Q: What does r2SCAN+rVV10 give for the band of the N-H stretch of weakly hydrogen-bonded NH bonded to two Si (one mode per cell) on amorphous Si₃N₄ slab bearing 4.3 NH₂ and 4.3 NH per square nanometer of surface (1.2 nm² surface cell) (remark: not checked against measurements; one small patch, and a learned potential made the glass)?
A: The infrared intensity (per cell, field normal to the surface) is 20 km/mol.